First-principles data

When a C atom (bonded to 3 H and Al; one of 2 alike) of intact adsorbed AlMe2(OiPr) on a-SiO2 with OH coverage of 4.1 nm⁻² (coverage 0.69 per nm²) is calculated with PBEsol ΔSCF on r2SCAN+rVV10 geometries (remark: not checked against measurements; one small patch, and a learned potential made the glass; the surface is metastable, as it has a lower form; at best metastable, as a reacted form is lower), the core-level C 1s binding-energy shift (relative to C bonded to 3 H and Al in gaseous AlMe2(OiPr)) is -0.69 eV.